Q: What does PBEsol give for the point defect Ta_W in W₂ZnLa₂Ba₂O₁₂ (space group R-3) (substituted fraction x = 1/4)?
A: The ΔE_sub is 0.06 eV.

Q: What does r2SCAN give for the point defect Al_B (6-fold site) in Ru₂B₃ (space group P6₃/mmc) (substituted fraction x = 1/24)?
A: The ΔE_sub is 1.54 eV.

Task: estimate the r²SCAN+D3(BJ)-ATM result for the point defect Mg_P in a sheet of AgP₂VS₆ (substituted fraction x = 1/4) (remark: not the ground state).
Answer: ΔE_sub 0.65 eV

Task: estimate the PET-OMat-S (machine-learned potential) result for K substituting for Hf in HfSiO4 (space group I41/amd) (1 in 8).
Answer: ΔE_sub 13.99 eV